Within DFT-LDA, the (10-11) surface of HfTaAlC (P-6m2) is found to have a surface energy of 2.54 J m⁻².